Calculated properties

compound  symmetry  theory  volume per atom [Å^3/atom]
κ-Co3AlC  Pm-3m, #221  r²SCAN  10.3
SrPtO3  Cmcm, #63  r²SCAN  12.5
Mg3SbAs  R-3, #148  r2SCAN+rVV10  24.8
inverse spinel Co2MnO4  Imma, #74  r2SCAN+U+rVV10  10.0